Simulation summary

At the DFT-r2SCAN level, orthorhombic Li2Ba3Si2 (Pbcm, no. 57) shows a conduction-band effective mass of 0.79 mₑ.
At the r2SCAN+rVV10 level, hexagonal Tb5Sb3 (P6_3/mcm, no. 193) shows an avg. Bader vol. (Tb) of 21.7 Å3 and an avg. Bader vol. (Sb) of 36.7 Å3.
According to DFT-r2SCAN, cubic Zn3MnS4 (P-43m, no. 215) has a largest sphere-integrated spin magnetisation of 4.18 μB.
At the DFT-r2SCAN level, SrOs2P2 (I4/mmm) shows a mean imaginary dielectric constant ε₂ due to interband transitions at wavelengths of 800 to 2500 nm of 14.
According to DFT-r2SCAN, orthorhombic Mn2Co (Cmcm, no. 63) has a calculated energy band gap of 0.00 eV.
At the r2SCAN+rVV10 level, cubic Fr2KGdI6 (Fm-3m, no. 225) shows an average net Bader charge per Fr atom of 0.88 e, an average net Bader charge per K atom of 0.80 e, an average net Bader charge per Gd atom of 1.88 e and an average net Bader charge per I atom of -0.74 e.
According to r2SCAN+rVV10, orthorhombic C7H6Cl3NO3 (P2_12_12_1, no. 19) has an average net Bader charge per C atom of 0.69 e, an average net Bader charge per H atom of 0.08 e, an average net Bader charge per O atom of -1.19 e, an average net Bader charge per N atom of -1.22 e and an average net Bader charge per Cl atom of -0.16 e.
According to r2SCAN+rVV10, monoclinic C4H13Na5O16P2 (C2/c, no. 15) has a me* (7° from [100]) of 2.0 mₑ, an effective electron mass at 7° to the ab-plane normal of 3.5 mₑ and an electron effective mass along b of 37 mₑ.
According to r2SCAN+rVV10, monoclinic LaGaI4 (C2/m, no. 12) has a density of states effective mass of holes of 0.74 mₑ, a valence-band effective DOS at room temperature of 1.6e+19 cm⁻³ and an energy offset between the first and second valence bands of 1.14 eV.
At the DFT-r2SCAN level, orthorhombic TiTa6Ru5 (Cmmm, no. 65) shows a titanium 3d occupation number per atom of 3.2, an EF-referenced center of mass of the occupied Ti 3d partial DOS of -1.57 eV, a tantalum 5d occupation number per atom of 3.8, an EF-referenced center of mass of the occupied Ta 5d partial DOS of -3.34 eV, a ruthenium 4d occupation number per atom of 7.3 and an EF-referenced center of mass of the occupied Ru 4d partial DOS of -3.72 eV.
At the DFT-r2SCAN level, tetragonal ZrTiNi (P4/nmm, no. 129) shows an unscreened intraband plasma energy of 2.79 eV, a minimum Drude plasma frequency over polarization directions of 2.60 eV, a lowest bulk plasmon energy of 15.26 eV, a solar absorptance αs (opaque) of 45 %, a daylight transmittance of a 10 nm film of 22 % and a spectral width of the hyperbolic regime of 0.00 eV.
According to DFT-r2SCAN, CeMnSi2 (Cmcm) has an EFG Vzz (Mn) of -1.24 ×10²¹ V/m², an asymmetry parameter of the electric field gradient at Mn of 0.26, an absolute value of the nuclear quadrupole coupling constant of manganese of 9.87 MHz and a highest-frequency Mn NQR line of 2.92 MHz.